{"compound": "substitutional Rh on a top-layer Si site of the Si/Ti-terminated C54 TiSi2(131) surface", "system": "axes a < b < c", "method": "r2SCAN+rVV10 on rescaled rev-vdW-DF2 geometries", "remark": "the same calculation in rev-vdW-DF2 missed its lab check on pure metals", "ΔE_sub (Rh from Rh(s), Si to Si(s)) [eV]": 0.51, "energy of segregation from the corresponding site 4.6 Å deep to this site (negative if favorable) [eV]": -0.54}